- gaseous BiCl2(NiPr2): PBE0-D3(BJ) shortest Bi-Cl distance (centre to ligand) 2.443 Å, longest Bi-Cl distance (centre to ligand) 2.468 Å, Bi-N distance (centre to ligand) 2.087 Å, intrinsic atomic orbital charge on the central Bi 1.11 e, Bader charge on the central Bi 1.53 e